DFT results

Q: What does HSE06 on r²SCAN geometries give for a Zn atom (bonded to 5 O; 2.46 Å from the defect) at interstitial H (charge -1; as a hydroxyl; nearest metals Zn at 2.5 Å, Ga at 2.7 Å, Zn at 2.7 Å, In at 2.8 Å and Zn at 2.8 Å) in InGaZnO4 (amorphous) (remark: such values missed their lab check; a learned potential made the glass; metals trap two of the electrons, and in HSE06 such forms are almost never as stable as charge +1; includes a lasting rearrangement of the glass)?
A: The nuclear quadrupole coupling constant C_Q of ⁶⁷Zn is -8.8 MHz.